Q: What does r²SCAN+rVV10 give for FeAl2Se4 (P-3m1)?
A: The ρ_calc is 4.35 g cm⁻³, the E_hull (compound itself excluded from the hull) is 48 meV/atom and the cohesion energy is 4.09 eV per atom.

Q: What does HSE06 give for Ca3Pb2Ga2SiO12 (I41/acd)?
A: The theoretical Eg^dir is 3.34 eV, the ρ_calc is 5.84 g cm⁻³ and the E_hull (compound itself excluded from the hull) is -24 meV/atom.

Q: What does r²SCAN+rVV10 give for the (001) surface of Rh3Ru5 (Pmm2)?
A: The surface energy per unit area is 2.94 J m-2.

Q: What does r²SCAN+rVV10 give for the (100) surface of chalcopyrite CdSb2Si?
A: The surface energy per unit area is 0.67 J m-2.